First-principles data

- SrTiF6 in R-3m, (11-20) surface, 3.6 Å film: DFT-LDA theoretical band gap 4.80 eV
- hexagonal intermetallic Mg3ZnAl3 in P6_3/m: HSE06 hybrid DFT theoretical band gap 0.00 eV
- RuIr3Co in C2/m, (100) surface, 9.7 Å film: r2SCAN meta-GGA theoretical band gap 0.00 eV
- Sc7Rh2Se2, (010) film, about 14 Å thick (on the ordered crystal's own axes), with Ir for the outermost Rh: HSE06 hybrid DFT theoretical band gap 0.00 eV